DFT results

DFT (r2SCAN) run on silicon [Fd-3m, #227], ordered alloy with Ge substituting for 1 of 32 Si atoms, neutral Si31Ge cell of symmetry I-43m, in shear on (111) along [11-2], other stresses relaxed finished: strain normal to the plane (at 1.4% shear strain) = 0.0 %, strain normal to the plane (at 3.5% shear strain) = 0.0 %, strain normal to the plane (at 7% shear strain) = 0.1 %, strain normal to the plane (at 10.5% shear strain) = 0.1 %, strain normal to the plane (at 14% shear strain) = 0.2 %, strain normal to the plane (at 17.5% shear strain) = 0.1 %